Computed values

Q: What does r²SCAN+U+rVV10 give for Fr3Mn2I8 (R-3m)?
A: The sizes of spin moments (with spin-orbit coupling, Mn) is 4.39 μB and the net spin moment (with spin-orbit coupling) is 9.03 μB per formula unit.

Q: What does r2SCAN give for MoFe2Pt9 (No. 123)?
A: The sizes of spin moments (with spin-orbit coupling, Mo) is 0.59 μB, the sizes of spin moments (with spin-orbit coupling, Fe) is 3.57 μB and the net spin moment (with spin-orbit coupling) is 0.67 μB per formula unit.

Task: estimate the r2SCAN result for NaSr2CmTi4O12 (No. 111).
Answer: sizes of spin moments (with spin-orbit coupling, Cm) 6.34 μB and net spin moment (with spin-orbit coupling) 6.83 μB per formula unit

Task: estimate the r2SCAN result for U2N2S (P-3m1).
Answer: sizes of spin moments (with spin-orbit coupling, U) 1.35 μB

Task: estimate the r2SCAN result for MnCoRhSb (No. 216).
Answer: sizes of spin moments (with spin-orbit coupling, Mn) 3.88 μB, sizes of spin moments (with spin-orbit coupling, Co) 1.61 μB, sizes of spin moments (with spin-orbit coupling, Rh) 0.53 μB and net spin moment (with spin-orbit coupling) 6.00 μB per formula unit

Task: estimate the r2SCAN result for TaFeIr2 (No. 123).
Answer: sizes of spin moments (with spin-orbit coupling, Fe) 2.70 μB

Q: What does r2SCAN give for CaAg2NpS4 (I-4m2)?
A: The sizes of spin moments (with spin-orbit coupling, Np) is 2.82 μB and the net spin moment (with spin-orbit coupling) is 2.88 μB per formula unit.

Q: What does r²SCAN+rVV10 give for C8H9CuF8N4Sb (No. 129)?
A: The sizes of spin moments (with spin-orbit coupling, Cu) is 0.64 μB.

Task: estimate the r²SCAN+U+rVV10 result for Tl3WBr6 (P21/c).
Answer: sizes of spin moments (with spin-orbit coupling, W) 2.04 μB

Q: What does r2SCAN give for HfTi4Rh (No. 12)?
A: The sizes of spin moments (with spin-orbit coupling, Ti) is 0.28 μB.

Task: estimate the r2SCAN result for Zr2PdPtGa2 (P-6m2).
Answer: sizes of spin moments (with spin-orbit coupling, Zr) 0.20 μB

Q: What does r²SCAN+U give for K2NiWO2(PO4)2 (P41212)?
A: The sizes of spin moments (with spin-orbit coupling, Ni) is 1.72 μB and the net spin moment (with spin-orbit coupling) is 2.00 μB per formula unit.

Q: What does r²SCAN+rVV10 give for RbHgPuS3 (Cmcm)?
A: The sizes of spin moments (with spin-orbit coupling, Pu) is 4.60 μB and the net spin moment (with spin-orbit coupling) is 4.86 μB per formula unit.

Q: What does r2SCAN give for YbTcIrSi2 (No. 119)?
A: The sizes of spin moments (with spin-orbit coupling, Yb) is 0.19 μB.

Q: What does r²SCAN+U give for Bi2CuPdO6 (No. 14)?
A: The sizes of spin moments (with spin-orbit coupling, Cu) is 0.63 μB.

Q: What does r2SCAN give for PuP2ClO8 (No. 12)?
A: The sizes of spin moments (with spin-orbit coupling, Pu) is 3.19 μB and the net spin moment (with spin-orbit coupling) is 2.85 μB per formula unit.